First-principles data

r²SCAN with spin–orbit coupling + a Boltzmann size-effect model predicts that CaCu5-type Cu₅La [P6/mmm] (orientation-averaged, single crystal, diffuse surface scattering (p = 0)) (remark: not checked against measurements; its bulk resistivity comes from a calculation that missed its lab check; the phonons aren't converged) has an electrical resistivity as a 5 nm thin film at 295 K of 41.2 μΩ-cm, an electrical resistivity as a 10 nm thin film at 295 K of 34.7 μΩ-cm, an electrical resistivity as a 20 nm thin film at 295 K of 31.4 μΩ-cm and an electrical resistivity as a 50 nm thin film at 295 K of 29.5 μΩ-cm.
PBEsol + a Boltzmann size-effect model predicts that AlNb₂C MAX phase [P6₃/mmc] (orientation-averaged, single crystal, diffuse surface scattering (p = 0)) (remark: not checked against measurements; its bulk resistivity comes from a calculation that missed its lab check) has an electrical resistivity as a 5 nm thin film at 295 K of 46.7 μΩ-cm, an electrical resistivity as a 10 nm thin film at 295 K of 36.3 μΩ-cm, an electrical resistivity as a 20 nm thin film at 295 K of 30.8 μΩ-cm and an electrical resistivity as a 50 nm thin film at 295 K of 27.5 μΩ-cm.
RPBE + a Boltzmann size-effect model gives In₂RuLi [Fm3̄m] (orientation-averaged, single crystal, diffuse surface scattering (p = 0)) (remark: not checked against measurements; its bulk resistivity comes from a calculation that missed its lab check) an electrical resistivity as a 5 nm thin film at 295 K of 21.8 μΩ-cm, an electrical resistivity as a 10 nm thin film at 295 K of 16.9 μΩ-cm, an electrical resistivity as a 20 nm thin film at 295 K of 14.3 μΩ-cm and an electrical resistivity as a 50 nm thin film at 295 K of 12.8 μΩ-cm.
r²SCAN + a Boltzmann size-effect model gives CsCl-type AlOs ((111) single crystal, transport along [101̄], fully diffuse surface scattering (p = 0)) (remark: not checked against measurements; its bulk resistivity comes from a calculation that missed its lab check) an electrical resistivity as a 5 nm thin film at 295 K of 12.8 μΩ-cm, an electrical resistivity as a 10 nm thin film at 295 K of 9.71 μΩ-cm and an electrical resistivity as a 20 nm thin film at 295 K of 8.01 μΩ-cm.
r²SCAN + a Boltzmann size-effect model gives Cu₂Mg Laves phase ((111)-oriented single crystal, current in the (111) plane at 90° to [101̄], completely diffuse boundary scattering at the surfaces) (remark: not checked against measurements; its bulk resistivity comes from a calculation that missed its lab check) an electrical resistivity as a 5 nm thin film at 295 K of 9.68 μΩ-cm, an electrical resistivity as a 10 nm thin film at 295 K of 7.33 μΩ-cm and an electrical resistivity as a 20 nm thin film at 295 K of 6.00 μΩ-cm.
r²SCAN + a Boltzmann size-effect model predicts that GaCu₂Sr [R3̄m] ((0001)-oriented single crystal, current in the (0001) plane at 90° to [112̄0], completely diffuse boundary scattering at the surfaces) (remark: not checked against measurements; its bulk resistivity comes from a calculation that missed its lab check) has an electrical resistivity as a 5 nm thin film at 295 K of 12.2 μΩ-cm, an electrical resistivity as a 10 nm thin film at 295 K of 11.1 μΩ-cm and an electrical resistivity as a 20 nm thin film at 295 K of 10.6 μΩ-cm.
r²SCAN + a Boltzmann size-effect model predicts that B31 rhodium silicide ((101) single crystal, transport along [010], fully diffuse surface scattering (p = 0)) (remark: not checked against measurements; its bulk resistivity comes from a calculation that missed its lab check) has an electrical resistivity as a 5 nm thin film at 295 K of 31.2 μΩ-cm, an electrical resistivity as a 10 nm thin film at 295 K of 27.3 μΩ-cm and an electrical resistivity as a 20 nm thin film at 295 K of 25.4 μΩ-cm.
r²SCAN + a Boltzmann size-effect model predicts that B2 nickel monoaluminide [Pm3̄m] ((110)-oriented single crystal, current in the (110) plane at 90° to [001], completely diffuse boundary scattering at the surfaces) (remark: not checked against measurements; its bulk resistivity comes from a calculation that missed its lab check) has an electrical resistivity as a 5 nm thin film at 295 K of 12.6 μΩ-cm, an electrical resistivity as a 10 nm thin film at 295 K of 9.04 μΩ-cm and an electrical resistivity as a 20 nm thin film at 295 K of 7.14 μΩ-cm.
r²SCAN + a Boltzmann size-effect model gives CaAg [Cmcm] ((100) top surface, current in that plane and perpendicular to [001], single crystal with fully diffuse surfaces) (remark: not checked against measurements; its bulk resistivity comes from a calculation that missed its lab check) an electrical resistivity as a 5 nm thin film at 295 K of 23.8 μΩ-cm, an electrical resistivity as a 10 nm thin film at 295 K of 18.6 μΩ-cm and an electrical resistivity as a 20 nm thin film at 295 K of 15.9 μΩ-cm.
r²SCAN + a Boltzmann size-effect model gives Al₃Os₂ [I4/mmm] ((100) single crystal, transport along [010], fully diffuse surface scattering (p = 0)) (remark: not checked against measurements; its bulk resistivity comes from a calculation that missed its lab check) an electrical resistivity as a 5 nm thin film at 295 K of 18.8 μΩ-cm, an electrical resistivity as a 10 nm thin film at 295 K of 14.6 μΩ-cm and an electrical resistivity as a 20 nm thin film at 295 K of 12.2 μΩ-cm.
r²SCAN + a Boltzmann size-effect model gives BiPd [P6₃/mmc] ((112̄0)-oriented single crystal, current in the (112̄0) plane at 90° to [0001], completely diffuse boundary scattering at the surfaces) (remark: not checked against measurements; its bulk resistivity comes from a calculation that missed its lab check) an electrical resistivity as a 5 nm thin film at 295 K of 21.7 μΩ-cm, an electrical resistivity as a 10 nm thin film at 295 K of 16.0 μΩ-cm and an electrical resistivity as a 20 nm thin film at 295 K of 13.1 μΩ-cm.
r²SCAN + a Boltzmann size-effect model predicts that CoW₂B₂ [Immm] ((111) single crystal, transport along [11̄0], fully diffuse surface scattering (p = 0)) (remark: not checked against measurements; its bulk resistivity comes from a calculation that missed its lab check) has an electrical resistivity as a 5 nm thin film at 295 K of 23.1 μΩ-cm, an electrical resistivity as a 10 nm thin film at 295 K of 19.0 μΩ-cm and an electrical resistivity as a 20 nm thin film at 295 K of 16.9 μΩ-cm.